Simulation summary

Compound, Symmetry, Functional, Remark, Magnetic moment [μB/atom]
tetragonal TiRb₂I₄Cl₂, I4/mmm, r2SCAN, -, 0.00
tetragonal Np₂Se₃S₂, P4₂/mcm, r2SCAN, the magnetic order is undecided, 0.90
rhombohedral Ga₂SeS, R3m, r²SCAN+D4, -, 0.00
trigonal ZrFeCl₆, P312, r²SCAN+U, the magnetic order is undecided, 0.50
PbCo2H3O2(PO4)2, P-1, r²SCAN+U, -, 0.00
monoclinic Ti₂Sr₇O₁₁, C2/m, r2SCAN, -, 0.00
orthorhombic Fe₂BiKO₅, Cmc2₁, r²SCAN+rVV10, -, 0.00
trigonal Co₂SrO₆, P3̄1m, r2SCAN, -, 0.44
tetragonal Ru₂SrSi₂, I4/mmm, r2SCAN, -, 0.00
monoclinic Eu₂HF₃, P2₁/m, r2SCAN, the magnetic order is undecided, 2.33
tetragonal InFeLi₂O₄, I4̄m2, r²SCAN+U, -, 0.00
tetragonal MgCu₂GeSe₄, I4̄, r²SCAN+rVV10, -, 0.00